DFT results

We ran r²SCAN+rVV10 on the clean TaC(100) surface with an adsorbed Au_6 cluster (unreacted with the surface) (remark: this method missed its lab check; a larger cell may hold a lower, longer shape) and found that its energy of the heaped or upright form less the flat-lying form is 0.18 eV. We ran GGA-PBEsol on cluster of 3 Mo atoms on freestanding single-layer MoS₂ with one S vacancy per 16 top-layer S sites (unreacted with the surface) (remark: the same calculation in r2SCAN+rVV10 missed its lab check; rests on an intact structure that is metastable against reacting with the surface; the flat form isn't level) and found that its energy of the heaped or upright form less the flat-lying form is 0.69 eV. We ran GGA-PBEsol on a 3-atom Ir cluster on monolayer WSe2 (unreacted with the surface) (remark: the same calculation in r2SCAN+rVV10 missed its lab check; the flat form isn't level) and found that its energy of the heaped or upright form less the flat-lying form is -0.48 eV. We ran r²SCAN+rVV10 on 5-atom W nanocluster on adsorbate-free beta-Si₃N₄(0001) (unreacted with the surface) (remark: this method missed its lab check; an atom lies within the surface; the surface is metastable, as it has a lower form; the flat form isn't level) and found that its energy of the heaped or upright form less the flat-lying form is 0.73 eV. We ran HSE06+D3(BJ)//r²SCAN+rVV10 on 4-atom Ta cluster on α-SiO₂(101) (cristobalite) with a surface F density of 4.9 nm⁻² (unreacted with the surface) (remark: the same calculation in r2SCAN+rVV10 missed its lab check; rests on an intact structure that is metastable against reacting with the surface) and found that its energy of the heaped or upright form less the flat-lying form is -1.05 eV. When the clean AlN(10-10) surface with an adsorbed Zn_2 cluster (unreacted with the surface) is calculated with HSE06+D3(BJ)//r²SCAN+rVV10 (remark: the same calculation in r2SCAN+rVV10 missed its lab check; the heaped form may be barely stable, or a saddle), the energy of the heaped or upright form less the flat-lying form is 0.47 eV. When a 4-atom Cu cluster on bare MgO(100) (unreacted with the surface) is calculated with rev-vdW-DF2 (remark: the same calculation in r2SCAN+rVV10 missed its lab check; the flat form isn't level), the energy of the heaped or upright form less the flat-lying form is -0.16 eV. When Ti_5 cluster adsorbed on Cu(100) (unreacted with the surface) is calculated with RPBE (remark: the same calculation in r2SCAN+rVV10 missed its lab check), the energy of the heaped or upright form less the flat-lying form is -0.03 eV. We ran GGA-PBEsol on Ag_5/ML-WS₂ (ML = monolayer) (unreacted with the surface) (remark: the same calculation in r2SCAN+rVV10 missed its lab check; the flat form isn't level) and found that its energy of the heaped or upright form less the flat-lying form is 0.03 eV. When iridium cluster (n = 2) on a bare alpha-phase MoO₃(010) substrate (unreacted with the surface) is calculated with GGA-PBEsol (remark: the same calculation in r2SCAN+rVV10 missed its lab check; an atom lies within the surface), the energy of the heaped or upright form less the flat-lying form is 1.88 eV. We ran r²SCAN+rVV10 on a 5-atom Cu cluster on Ge(100)-(2×1):H with one H on each dimer atom (unreacted with the surface) (remark: this method missed its lab check; rests on an intact structure that is metastable against reacting with the surface) and found that its energy of the heaped or upright form less the flat-lying form is -0.01 eV. When Pt_3 adsorbed on a 2D h-BN monolayer (unreacted with the surface) is calculated with r²SCAN+rVV10 (remark: this method missed its lab check), the energy of the heaped or upright form less the flat-lying form is -1.63 eV. We ran rev-vdW-DF2 on Co_5/ML-MoSe₂ (ML = monolayer) (unreacted with the surface) (remark: the same calculation in r2SCAN+rVV10 missed its lab check; rests on an intact structure that is metastable against reacting with the surface; the flat form isn't level) and found that its energy of the heaped or upright form less the flat-lying form is -1.06 eV. We ran r²SCAN+rVV10 on a 4-atom Sn cluster on bare GaN(10-10) (unreacted with the surface) (remark: this method missed its lab check) and found that its energy of the heaped or upright form less the flat-lying form is 1.43 eV. We ran RPBE on a supported Rh_2 cluster on the θ-TaN(0001) surface with a complete NH layer in the next N positions (unreacted with the surface) (remark: the same calculation in r2SCAN+rVV10 missed its lab check; rests on an intact structure that is metastable against reacting with the surface; an idealized termination) and found that its energy of the heaped or upright form less the flat-lying form is -0.24 eV. We ran r²SCAN+rVV10 on a cluster of 6 Mn atoms on the bare monoclinic HfO₂(-111) surface (unreacted with the surface) (remark: this method missed its lab check; the flat form isn't level) and found that its energy of the heaped or upright form less the flat-lying form is 0.04 eV. We ran GGA-PBEsol on a 6-atom rhodium nucleus on clean TiN(111) (Ti-terminated) (unreacted with the surface) (remark: the same calculation in r2SCAN+rVV10 missed its lab check; a larger cell may hold a lower, longer shape; the slab's magnetism may be an artefact) and found that its energy of the heaped or upright form less the flat-lying form is 3.66 eV. We ran HSE06+D3(BJ)//r²SCAN+rVV10 on a 6-atom Ag cluster on Si(111), with one H on each top Si atom (unreacted with the surface) (remark: the same calculation in r2SCAN+rVV10 missed its lab check; a larger cell may hold a lower, longer shape; rests on an intact structure that is metastable against reacting with the surface) and found that its energy of the heaped or upright form less the flat-lying form is -0.09 eV. We ran r²SCAN+rVV10 on Au_6 cluster adsorbed on Ir(111) (unreacted with the surface) (remark: this method missed its lab check; a larger cell may hold a lower, longer shape) and found that its energy of the heaped or upright form less the flat-lying form is 0.31 eV. We ran r²SCAN+rVV10 on a 3-atom Co cluster on bare RuO2(110) (unreacted with the surface) (remark: this method missed its lab check; rests on an intact structure that is metastable against reacting with the surface; the slab's magnetism may be an artefact) and found that its energy of the heaped or upright form less the flat-lying form is 1.05 eV. When a 5-atom Ag cluster on Ru(0001), with a full layer of H in fcc hollows (unreacted with the surface) is calculated with RPBE (remark: the same calculation in r2SCAN+rVV10 missed its lab check), the energy of the heaped or upright form less the flat-lying form is -0.40 eV. We ran r²SCAN+rVV10 on Al_6 cluster adsorbed on Mo(110) (unreacted with the surface) (remark: this method missed its lab check) and found that its energy of the heaped or upright form less the flat-lying form is 1.15 eV. When Ta_5 cluster adsorbed on W(110) (unreacted with the surface) is calculated with RPBE (remark: the same calculation in r2SCAN+rVV10 missed its lab check), the energy of the heaped or upright form less the flat-lying form is 1.52 eV. When Al6/4H-SiC(0001):H (one H on each top-layer Si) (unreacted with the surface) is calculated with GGA-PBEsol (remark: the same calculation in r2SCAN+rVV10 missed its lab check; a larger cell may hold a lower, longer shape), the energy of the heaped or upright form less the flat-lying form is -1.37 eV.